First-principles data

* LaV3O6 [P2_1/c, #14]: r²SCAN+U site magnetic moment (max.) 1.54 μB, magnetic polarization J 0.00 T, energy change from FM to the most stable non-FM ordering -9 meV per magnetic atom
* TiRu2 [I4/mmm]: r²SCAN V/N 14.3 Å^3/atom
* VMo2N4 [Pnnm]: r²SCAN crystallographic density Dx 6.93 g cm⁻³, formation energy with respect to competing phases -9 meV atom⁻¹, E_coh per atom 5.78 eV atom⁻¹, DOS at EF 0.04 per eV per atom
* RaBa4CaIn4NOF25 [Pm, #6]: HSE theoretical electronic band gap 2.82 eV
* CoPd2O2 [P-3m1, #164]: r²SCAN formation energy per atom -0.72 eV atom⁻¹
* CaCuZnMnSe4 [P3m1, #156]: r²SCAN V/N 23.4 Å^3/atom
* beryllium sulfate (BeSO4) [I-4, #82]: HSE theoretical electronic band gap 9.22 eV
* FeWCl6(011) surface [Pmma, #51]: r²SCAN+U+rVV10 surface formation energy 0.11 J m-2
* MgHf2TaN5 [Cm, #8], no spin: r²SCAN crystallographic density Dx 9.13 g cm⁻³, E_coh per atom 6.72 eV atom⁻¹
* Ca4MgFe8O17 [C2, #5]: r²SCAN+U V/N 11.7 Å^3/atom
* NiB8 [C2/m]: r²SCAN crystallographic density Dx 3.55 g cm⁻³, formation energy with respect to competing phases 86 meV atom⁻¹, E_coh per atom 5.99 eV atom⁻¹, DOS at EF 0.10 per eV per atom
* ZrB8 [I4/mmm, #139]: r²SCAN (remark: the magnetic order is undecided) site magnetic moment (max.) 0.48 μB, magnetic polarization J 0.03 T, modulus of the electron spin polarization P(EF) 42 %, energy change from FM to the most stable non-FM ordering -25 meV per magnetic atom
* rhodium(III) oxide(II), no spin: r²SCAN+rVV10 V/N 10.1 Å^3/atom
* YScAl2O6 [I4_1/a, #88]: r²SCAN V/N 11.0 Å^3/atom
* ordered Zr0.5Ti0.5Mn2(21-31) surface [R3m, #160]: r²SCAN surface formation energy 2.04 J m-2
* ScRhSi [Pnma]: the RPA on formation and cohesion (on r²SCAN's orbitals) RPA energy of formation ΔEf -1.09 eV atom⁻¹, RPA cohesive energy 5.78 eV atom⁻¹
* HfO(NO3)2 [P21/m], no spin: r²SCAN+rVV10 formation energy per atom -1.25 eV atom⁻¹
* Ni5ZrO4(BO3)2 [Pmc2_1, #26]: HSE theoretical minimum direct energy gap 3.11 eV, crystallographic density Dx 5.28 g cm⁻³, formation energy with respect to competing phases 48 meV atom⁻¹
* HfTi2O6(001) surface [C2/m, #12]: r²SCAN surface formation energy 1.01 J m-2
* CrB2C2 [Pnnm, #58]: r²SCAN formation energy per atom -0.08 eV atom⁻¹
* Fe3SnSi [P4/nmm, #129]: r²SCAN crystallographic density Dx 7.16 g cm⁻³, formation energy with respect to competing phases 73 meV atom⁻¹, E_coh per atom 4.49 eV atom⁻¹, DOS at EF 0.59 per eV per atom
* Co2PdGa3 [P-3m1, #164], double counting: fixed, bands: pbesol, kelvin: 600: PBEsol+DMFT at 600 K with a fixed double counting percentage of magnetic-ion-derived states at the poorer edge of the DMFT gap Eg, reported as 0 if Eg is zero or set by a wide band 0.00 %
* Rb4Ba6Ni5Ir5O30 [P-3m1, #164]: r²SCAN formation energy per atom -1.62 eV atom⁻¹
* HgReO3 [P-1, #2]: r²SCAN+rVV10 crystallographic density Dx 10.51 g cm⁻³, formation energy with respect to competing phases 168 meV atom⁻¹, E_coh per atom 4.71 eV atom⁻¹, DOS at EF 0.20 per eV per atom